formula; case; method; remark; result
gas-phase dissociative ionization e⁻ + 1,4-C6H4F2 → C6H4F (SMILES Fc1cc[c]cc1) + F⁺ + 2 e⁻; parent molecule: 1,4-difluorobenzene; ωB97M-V//ωB97X-D3(BJ); -; thermochemical threshold energy at 0 K 22.93 eV
monoclinic hafnium dioxide; point defect Cr_{Hf}, charge -2, spin 2, about C1 symmetry, nucleus: O with 2 Hf at 1.97 to 2.08 Å and 1 Cr at 1.98 Å, 1.98 Å from the atom with the most spin; r2SCAN on HSE06 geometries; in a test radical the isotropic part was over 25% off the all-electron value; "isotropic ¹⁷O hyperfine coupling a -0.64 MHz; axial ¹⁷O hyperfine coupling b (A∥ = a + 2b) 0.71 MHz"